Relaxed structures from a DFT study of Al on Cd's site at the Cd core of the 30° Shockley partial in CdTe (F-43m)

They can include metastable forms and reference structures, such as a clean host or a free molecule. Learned potentials proposed many of the starting structures, and made any amorphous part.

The defect in the dipole's cell (AlCd287Te288, charge +1), relaxed in r2SCAN:
576
Lattice="24.8616 -22.7179 1.0841 23.4425 22.7179 -1.3517 0 0 18.5481" pbc="T T T"
Cd 33.172 11.878 -0.666
Te 30.518 10.889 -0.553
Cd 17.084 11.75 -0.552
Te 19.811 7.056 -0.491
Te 27.885 7.087 -0.458
Cd 22.484 8.001 -0.451
Cd 30.533 8.068 -0.529
Te 22.475 10.848 -0.491
Cd 25.151 11.801 -0.49
Te 17.121 14.618 -0.549
Te 25.172 14.64 -0.464
Cd 19.812 15.554 -0.475
Cd 27.85 15.612 -0.506
Cd 27.958 4.258 -0.362
Te 19.873 18.412 -0.395
Te 27.894 18.444 -0.421
Cd 22.574 19.369 -0.372
Te 30.885 -0.506 -0.134
Cd 17.45 0.372 -0.053
Cd 25.519 0.469 -0.138
Cd 33.487 0.517 -0.117
Te 20.359 -4.255 0.128
Cd 31.103 -3.35 0.11
Cd 23.017 -3.312 0.061
Te 36.624 -4.204 0.206
Te 17.769 -8.046 0.341
Cd 36.599 -7.1 0.324
Cd 15.046 -3.25 0.346
Cd 12.421 -7.082 0.612
Cd 39.332 -3.385 0.605
Te 9.74 -8.032 0.73
Te 12.403 -4.289 0.687
Cd 7.135 -3.283 0.848
Te 39.609 -0.489 0.904
Te 47.58 -0.5 0.857
Cd 44.942 0.462 0.931
Te 7.227 -0.451 0.963
Cd 4.594 0.499 1.088
Te 4.864 3.332 1.329
Cd 7.592 4.249 1.339
Cd 39.932 4.398 1.324
Te 7.653 7.103 1.441
Te 39.947 7.185 1.41
Cd 37.23 0.732 1.566
Te 13.118 3.175 1.618
Te 37.258 3.494 1.633
Cd 10.372 7.973 1.554
Cd 34.527 8.142 1.633
Te 34.54 10.942 1.636
Cd 13.067 11.779 1.641
Te 15.761 7.032 1.735
Cd 15.777 4.163 1.785
Te 31.902 7.113 1.779
Cd 18.439 7.971 1.821
Te 18.441 10.832 1.773
Te 26.503 10.866 1.828
Cd 21.122 11.774 1.827
Cd 29.17 11.836 1.773
Te 21.151 14.626 1.844
Te 29.181 14.663 1.805
Te 21.268 3.301 1.935
Cd 31.951 4.295 1.853
Te 23.858 7.08 1.874
Cd 26.523 8.031 1.86
Cd 23.837 15.579 1.858
Te 23.891 18.423 1.941
Cd 26.58 19.4 1.906
Cd 13.594 0.304 1.987
Te 29.327 3.295 1.958
Cd 23.93 4.241 1.968
Te 26.88 -0.488 2.189
Te 34.869 -0.51 2.206
Cd 21.511 0.473 2.172
Cd 29.524 0.469 2.171
Te 18.876 -0.488 2.259
Cd 24.374 -18.447 2.435
Te 24.386 -4.253 2.384
Te 32.495 -4.271 2.442
Cd 27.053 -3.323 2.374
Te 21.667 -19.419 2.497
Te 24.468 -15.612 2.527
Cd 27.163 -14.659 2.5
Te 27.175 -11.816 2.522
Cd 29.865 -10.89 2.54
Te 21.787 -8.022 2.543
Te 29.85 -8.039 2.495
Cd 24.46 -7.085 2.486
Cd 35.182 -3.387 2.491
Cd 19.01 -3.309 2.453
Cd 19.194 -14.594 2.641
Te 35.244 -11.872 2.621
Cd 21.834 -10.844 2.571
Cd 32.538 -7.137 2.551
Te 16.374 -4.291 2.628
Te 19.153 -11.788 2.669
Te 37.943 -8.057 2.655
Cd 16.424 -7.097 2.668
Cd 13.786 -10.872 2.831
Cd 40.639 -7.161 2.848
Te 13.764 -8.064 2.904
Te 40.694 -4.285 2.922
Cd 43.413 -3.378 3.016
Cd 11.125 -3.283 3.032
Cd 8.411 -7.074 3.058
Te 8.439 -4.259 3.147
Te 43.591 -0.524 3.233
Te 11.186 -0.48 3.325
Cd 8.576 0.529 3.264
Cd 40.987 0.508 3.251
Te 3.259 -0.475 3.4
Cd 0.615 0.479 3.454
Te 41.182 3.319 3.605
Te 8.942 3.339 3.666
Cd 38.59 8.123 3.75
Cd 11.715 4.171 3.865
Te 11.699 7.04 3.896
Te 35.908 7.212 3.927
Cd 35.851 4.422 3.969
Cd 14.396 7.947 4.049
Te 14.405 10.825 3.974
Cd 33.183 11.876 3.968
Te 17.214 3.278 4.147
Cd 30.541 8.063 4.104
Te 22.478 10.853 4.149
Te 30.526 10.885 4.081
Cd 17.087 11.76 4.087
Cd 25.154 11.804 4.149
Te 17.119 14.627 4.087
Cd 27.851 15.614 4.132
Te 33.291 3.317 4.187
Cd 19.882 4.22 4.244
Te 19.817 7.068 4.152
Te 27.89 7.088 4.177
Cd 22.49 8.008 4.19
Te 25.173 14.643 4.174
Cd 19.814 15.55 4.166
Te 19.876 18.406 4.25
Te 27.895 18.446 4.214
Te 25.312 3.301 4.295
Cd 27.962 4.257 4.269
Cd 22.575 19.368 4.267
Te 14.905 -0.508 4.497
Te 22.876 -0.478 4.501
Te 30.877 -0.511 4.504
Cd 25.522 0.472 4.495
Cd 33.482 0.513 4.514
Cd 17.526 0.468 4.582
Te 25.686 -19.403 4.748
Cd 28.395 -18.446 4.732
Te 28.423 -4.264 4.704
Cd 31.099 -3.352 4.745
Cd 23.027 -3.307 4.698
Cd 20.429 -18.425 4.849
Te 28.487 -15.602 4.816
Cd 31.192 -14.679 4.848
Cd 25.842 -10.868 4.842
Te 25.81 -8.031 4.806
Cd 28.489 -7.108 4.807
Te 20.373 -4.257 4.771
Te 36.619 -4.218 4.843
Te 20.481 -15.603 4.937
Cd 23.167 -14.639 4.853
Te 23.159 -11.81 4.884
Te 31.212 -11.824 4.861
Cd 33.914 -10.929 4.941
Te 33.913 -8.055 4.877
Cd 20.438 -7.077 4.866
Cd 15.03 -3.283 4.946
Cd 17.808 -10.847 4.997
Te 17.775 -8.038 4.984
Cd 36.595 -7.11 4.96
Te 15.131 -11.791 5.15
Cd 12.429 -7.095 5.241
Cd 39.326 -3.396 5.246
Te 12.401 -4.292 5.343
Te 9.743 -8.032 5.366
Cd 7.138 -3.287 5.477
Te 47.579 -0.503 5.498
Te 7.241 -0.453 5.588
Te 39.59 -0.508 5.555
Cd 44.941 0.464 5.56
Cd 4.605 0.501 5.725
Cd 12.494 0.296 5.826
Te 4.863 3.334 5.964
Cd 7.6 4.241 5.997
Cd 39.962 4.369 5.971
Te 39.942 7.17 6.043
Te 7.656 7.097 6.087
Cd 37.227 0.752 6.204
Te 13.032 3.162 6.183
Cd 10.38 7.951 6.237
Te 37.261 3.508 6.261
Cd 34.536 8.136 6.257
Te 34.54 10.94 6.275
Cd 13.062 11.781 6.28
Cd 15.743 4.068 6.441
Te 15.737 6.968 6.375
Te 31.905 7.115 6.418
Te 18.432 10.813 6.408
Cd 29.176 11.83 6.407
Te 29.182 14.657 6.441
Cd 31.932 4.297 6.499
Te 23.865 7.081 6.512
Cd 18.406 7.946 6.459
Cd 26.531 8.03 6.496
Te 26.508 10.864 6.463
Cd 21.111 11.765 6.466
Te 21.148 14.62 6.486
Cd 23.833 15.576 6.496
Cd 26.581 19.398 6.544
Te 21.281 3.302 6.578
Te 29.313 3.292 6.6
Cd 23.943 4.242 6.608
Te 23.891 18.421 6.581
Te 26.873 -0.49 6.827
Te 34.869 -0.509 6.839
Cd 21.523 0.473 6.808
Cd 29.517 0.467 6.806
Te 18.888 -0.477 6.893
Te 24.385 -4.253 7.024
Cd 27.051 -3.324 7.012
Cd 24.394 -18.444 7.082
Cd 27.165 -14.655 7.136
Te 29.851 -8.037 7.131
Cd 24.459 -7.086 7.123
Te 32.494 -4.27 7.077
Cd 35.181 -3.383 7.123
Cd 18.997 -3.302 7.074
Te 21.701 -19.422 7.158
Te 24.475 -15.609 7.163
Te 27.178 -11.814 7.16
Cd 29.867 -10.888 7.175
Cd 21.832 -10.846 7.206
Te 21.787 -8.023 7.184
Cd 32.539 -7.134 7.183
Cd 19.183 -14.604 7.259
Te 35.245 -11.887 7.271
Te 19.153 -11.794 7.304
Te 37.942 -8.057 7.294
Cd 16.425 -7.074 7.3
Te 16.362 -4.273 7.261
Cd 13.777 -10.846 7.483
Cd 40.638 -7.161 7.487
Te 13.764 -8.042 7.55
Te 40.693 -4.287 7.565
Cd 8.411 -7.078 7.696
Cd 43.41 -3.374 7.652
Cd 11.091 -3.231 7.663
Te 8.427 -4.265 7.785
Te 43.583 -0.518 7.865
Cd 8.645 0.421 7.901
Cd 40.977 0.511 7.881
Te 3.26 -0.476 8.033
Cd 0.615 0.48 8.09
Te 11.233 -0.498 8.154
Te 8.926 3.275 8.31
Te 41.178 3.316 8.303
Cd 38.591 8.122 8.362
Cd 11.701 4.027 8.523
Te 11.708 6.945 8.549
Cd 35.847 4.423 8.575
Te 35.909 7.213 8.566
Te 14.4 10.814 8.607
Cd 33.183 11.875 8.603
Cd 14.378 7.934 8.672
Cd 30.542 8.062 8.741
Te 30.526 10.884 8.721
Cd 17.084 11.75 8.719
Te 17.121 14.618 8.72
Te 17.202 3.227 8.79
Te 33.289 3.319 8.828
Te 19.812 7.057 8.782
Te 27.892 7.087 8.817
Cd 22.485 8 8.823
Te 22.477 10.847 8.785
Cd 25.153 11.8 8.782
Te 25.173 14.64 8.809
Cd 19.811 15.558 8.804
Cd 27.852 15.611 8.765
Te 25.317 3.3 8.94
Cd 19.853 4.204 8.871
Cd 27.967 4.257 8.918
Te 19.869 18.417 8.892
Te 27.896 18.444 8.851
Cd 22.57 19.372 8.902
Te 14.867 -0.56 8.966
Te 22.874 -0.478 9.144
Te 30.872 -0.513 9.139
Cd 25.522 0.471 9.137
Cd 33.474 0.514 9.136
Cd 17.451 0.373 9.222
Te 28.423 -4.266 9.341
Cd 23.019 -3.307 9.335
Te 25.686 -19.403 9.403
Cd 28.394 -18.448 9.37
Te 25.81 -8.033 9.443
Cd 28.489 -7.11 9.444
Te 20.361 -4.248 9.403
Cd 31.098 -3.355 9.381
Cd 20.424 -18.428 9.483
Te 28.484 -15.603 9.452
Cd 31.185 -14.672 9.482
Cd 23.168 -14.641 9.484
Te 23.16 -11.812 9.518
Te 31.21 -11.818 9.498
Cd 25.843 -10.869 9.479
Te 33.913 -8.042 9.513
Cd 20.433 -7.069 9.502
Te 36.621 -4.212 9.478
Te 20.482 -15.605 9.561
Cd 33.909 -10.911 9.572
Cd 17.806 -10.842 9.623
Te 17.771 -8.032 9.617
Cd 36.598 -7.105 9.598
Cd 15.047 -3.25 9.622
Te 15.131 -11.792 9.79
Cd 12.427 -7.087 9.893
Cd 39.326 -3.388 9.885
Te 9.744 -8.034 10.004
Te 12.406 -4.293 9.964
Cd 7.137 -3.283 10.12
Te 47.57 -0.496 10.135
Te 7.228 -0.452 10.237
Te 39.599 -0.493 10.21
Cd 44.932 0.472 10.186
Cd 4.595 0.499 10.362
Te 4.866 3.332 10.599
Cd 7.594 4.249 10.611
Cd 39.922 4.387 10.621
Te 7.653 7.103 10.716
Te 39.947 7.177 10.671
Cd 37.213 0.726 10.839
Cd 10.373 7.972 10.828
Te 13.118 3.175 10.89
Te 37.245 3.489 10.883
Cd 34.529 8.144 10.881
Te 34.54 10.945 10.916
Cd 13.068 11.778 10.916
Te 15.761 7.033 11.008
Te 18.442 10.833 11.045
Cd 29.171 11.836 11.04
Cd 15.778 4.164 11.058
Te 23.858 7.079 11.148
Te 31.906 7.114 11.059
Cd 18.439 7.972 11.093
Cd 26.523 8.031 11.13
Te 26.505 10.865 11.1
Cd 21.122 11.776 11.1
Te 21.152 14.629 11.121
Te 29.183 14.662 11.077
Cd 23.838 15.58 11.13
Te 21.269 3.301 11.209
Te 29.332 3.295 11.245
Cd 23.931 4.24 11.242
Cd 31.956 4.295 11.153
Te 23.893 18.423 11.212
Cd 26.583 19.399 11.178
Cd 13.595 0.305 11.262
Cd 21.512 0.473 11.448
Cd 29.524 0.469 11.445
Te 18.877 -0.488 11.535
Te 26.881 -0.489 11.466
Te 34.852 -0.516 11.469
Cd 27.053 -3.323 11.649
Cd 24.371 -18.446 11.728
Te 24.386 -4.253 11.659
Te 32.488 -4.274 11.715
Cd 19.01 -3.309 11.729
Te 21.664 -19.414 11.82
Te 24.47 -15.611 11.799
Cd 27.165 -14.659 11.774
Te 27.174 -11.817 11.799
Cd 29.864 -10.891 11.815
Cd 21.834 -10.845 11.837
Te 21.787 -8.023 11.816
Te 29.848 -8.04 11.77
Cd 24.46 -7.085 11.759
Cd 32.535 -7.14 11.824
Cd 35.174 -3.39 11.754
Cd 19.192 -14.596 11.871
Te 35.244 -11.873 11.897
Te 19.153 -11.79 11.933
Te 37.943 -8.058 11.932
Cd 16.424 -7.096 11.945
Te 16.374 -4.291 11.906
Cd 13.789 -10.872 12.136
Cd 40.642 -7.172 12.12
Te 13.765 -8.064 12.194
Te 40.698 -4.294 12.193
Cd 8.412 -7.075 12.329
Cd 11.126 -3.283 12.305
Cd 43.403 -3.347 12.291
Te 8.441 -4.259 12.42
Te 43.558 -0.479 12.503
Cd 8.578 0.529 12.536
Te 11.187 -0.48 12.599
Cd 40.944 0.521 12.564
Te 3.259 -0.477 12.673
Cd 0.616 0.478 12.725
Te 8.945 3.34 12.937
Cd 38.586 8.078 12.988
Te 41.092 3.389 13.07
Cd 11.717 4.172 13.138
Cd 35.871 4.448 13.182
Te 11.701 7.041 13.171
Te 35.897 7.228 13.205
Te 14.407 10.827 13.249
Cd 33.173 11.881 13.238
Cd 14.398 7.948 13.323
Te 17.213 3.278 13.42
Te 19.816 7.069 13.426
Cd 30.533 8.069 13.371
Te 22.478 10.852 13.422
Te 30.519 10.89 13.356
Cd 17.09 11.758 13.361
Cd 25.154 11.804 13.42
Te 17.123 14.625 13.361
Te 25.173 14.643 13.446
Cd 19.813 15.565 13.437
Cd 27.852 15.614 13.403
Te 33.331 3.326 13.485
Cd 19.88 4.22 13.517
Cd 27.957 4.258 13.548
Te 27.885 7.088 13.451
Cd 22.489 8.007 13.463
Te 19.872 18.425 13.518
Te 27.896 18.445 13.487
Cd 22.579 19.366 13.539
Te 25.31 3.298 13.572
Te 14.905 -0.507 13.773
Te 22.876 -0.482 13.776
Te 30.884 -0.505 13.782
Cd 25.522 0.47 13.772
Cd 33.489 0.515 13.779
Cd 17.526 0.468 13.856
Te 25.705 -19.405 14.025
Cd 28.41 -18.444 14.006
Te 20.371 -4.265 14.046
Te 28.426 -4.261 13.979
Cd 23.025 -3.311 13.973
Cd 31.101 -3.347 14.02
Te 28.489 -15.6 14.091
Cd 31.194 -14.677 14.123
Cd 23.178 -14.635 14.121
Te 31.212 -11.823 14.137
Cd 25.838 -10.867 14.117
Te 25.808 -8.031 14.081
Cd 20.436 -7.086 14.14
Cd 28.488 -7.106 14.082
Te 36.604 -4.22 14.115
Cd 20.429 -18.401 14.16
Te 20.477 -15.591 14.189
Te 23.152 -11.81 14.158
Cd 33.914 -10.929 14.217
Te 33.91 -8.054 14.153
Cd 36.591 -7.114 14.235
Cd 15.03 -3.283 14.222
Cd 17.809 -10.861 14.261
Te 17.773 -8.053 14.26
Te 15.142 -11.837 14.446
Cd 12.424 -7.09 14.522
Cd 39.316 -3.453 14.515
Te 9.74 -8.028 14.641
Te 12.399 -4.287 14.62
Cd 7.139 -3.287 14.75
Te 39.577 -0.543 14.835
Te 47.579 -0.503 14.769
Cd 44.94 0.452 14.83
Te 7.243 -0.454 14.861
Cd 4.608 0.5 14.997
Cd 12.493 0.297 15.1
Te 4.874 3.333 15.238
Cd 7.608 4.243 15.27
Al 39.907 4.353 15.271
Te 39.931 6.989 15.311
Te 7.659 7.098 15.361
Cd 37.263 0.779 15.493
Te 13.031 3.164 15.458
Te 37.37 3.571 15.511
Cd 10.382 7.953 15.511
Cd 34.509 8.151 15.527
Te 34.53 10.949 15.55
Te 15.738 6.968 15.649
Cd 13.063 11.783 15.555
Cd 15.743 4.069 15.715
Te 31.89 7.12 15.692
Cd 18.406 7.946 15.734
Te 18.433 10.813 15.684
Te 26.503 10.865 15.737
Cd 21.112 11.767 15.738
Cd 29.169 11.834 15.68
Te 29.178 14.66 15.715
Cd 31.933 4.305 15.776
Te 23.861 7.08 15.785
Cd 26.526 8.032 15.769
Te 21.148 14.622 15.753
Cd 23.835 15.575 15.769
Cd 26.584 19.396 15.816
Te 21.276 3.299 15.852
Te 29.318 3.293 15.874
Cd 23.937 4.242 15.88
Te 23.894 18.42 15.852
Te 26.876 -0.492 16.103
Te 34.899 -0.464 16.114
Cd 21.521 0.47 16.082
Cd 29.519 0.467 16.084
Te 18.887 -0.482 16.166
Te 24.382 -4.263 16.299
Cd 18.995 -3.307 16.348
Cd 27.048 -3.328 16.287
Te 21.723 -19.431 16.426
Cd 24.42 -18.437 16.351
Te 24.474 -15.604 16.437
Cd 27.169 -14.651 16.41
Te 27.179 -11.81 16.434
Cd 29.869 -10.88 16.449
Te 29.857 -8.029 16.405
Cd 24.448 -7.097 16.397
Te 32.508 -4.249 16.352
Cd 35.196 -3.356 16.403
Cd 19.205 -14.652 16.528
Te 35.246 -11.886 16.546
Cd 21.807 -10.873 16.481
Te 21.776 -8.047 16.459
Cd 32.544 -7.118 16.457
Te 16.361 -4.281 16.535
Te 19.123 -11.845 16.577
Te 37.942 -8.055 16.569
Cd 16.424 -7.082 16.573
Cd 13.771 -10.853 16.754
Te 13.763 -8.051 16.824
Cd 40.642 -7.171 16.763
Te 40.697 -4.294 16.837
Cd 43.408 -3.362 16.924
Cd 11.086 -3.225 16.938
Cd 8.406 -7.076 16.97
Te 8.425 -4.263 17.06
Te 43.577 -0.498 17.144
Cd 40.969 0.505 17.121
Cd 8.643 0.422 17.176
Te 3.263 -0.478 17.304
Te 11.232 -0.494 17.429
Cd 0.62 0.479 17.36
Te 41.118 3.382 17.403
Te 8.926 3.277 17.587
Cd 38.582 8.083 17.666
Cd 11.701 4.027 17.799
Te 11.708 6.945 17.823
Te 35.893 7.227 17.831
Cd 35.874 4.451 17.91
Cd 14.378 7.934 17.946
Te 14.4 10.814 17.881
Te 17.2 3.227 18.064
Te 33.321 3.322 18.082
Cd 19.851 4.204 18.146
Te 14.866 -0.561 18.238
Te 25.31 3.298 18.21
Te 22.872 -0.481 18.417
Cd 28.408 -18.445 18.642
Te 28.427 -4.262 18.614
Te 25.702 -19.405 18.669
Cd 20.453 -18.403 18.721
Te 28.485 -15.6 18.726
Te 25.81 -8.031 18.717
Cd 28.49 -7.107 18.718
Cd 31.186 -14.669 18.755
Cd 23.176 -14.636 18.763
Te 23.154 -11.81 18.794
Te 31.211 -11.815 18.771
Cd 25.84 -10.868 18.752
Cd 33.91 -10.907 18.845
Te 33.914 -8.036 18.786
Cd 20.431 -7.076 18.776
Te 20.477 -15.594 18.854
Cd 17.808 -10.854 18.905
Te 15.139 -11.831 19.039
